Co4Ru (C2/m, #12), (001) surface, 5.3 Å film / r2SCAN / N(E) within ~0.2 eV of E_F 1.003 states/eV per atom / DOS spin polarization near E_F -45.19 % / largest atomic spin magnetic moment 2.023 Bohr magnetons
MgAg3, (111) film, about 9 Å thick, with Cd for the outermost Ag / PBEsol (remark: doubtful) / N(E) within ~0.2 eV of E_F 0.395 states/eV per atom
TaGe2 (tantalum digermanide) (P6_222, #180), (0001) surface, 6.7 Å film / PBEsol / N(E) within ~0.2 eV of E_F 0.949 states/eV per atom
NbGeCSi (P3m1, #156), (11-20) surface, 7.3 Å film / PBE (remark: doubtful) / N(E) within ~0.2 eV of E_F 0.358 states/eV per atom
ordered Sn0.5Ge0.5Sb (R3m, #160), (11-20) surface, 4.8 Å film / PBEsol / N(E) within ~0.2 eV of E_F 0.360 states/eV per atom
PdNiGeSi (Pmn21), (100) surface, 3.4 Å film / PBEsol / N(E) within ~0.2 eV of E_F 0.539 states/eV per atom
Cu2LaSi2 (I4/mmm, #139), (100) surface, 4.1 Å film / rSCAN / N(E) within ~0.2 eV of E_F 0.367 states/eV per atom
NbW2S3Se3 (Cm), sheet, 1 layer / PBE+D3(BJ) / N(E) within ~0.2 eV of E_F 0.420 states/eV per atom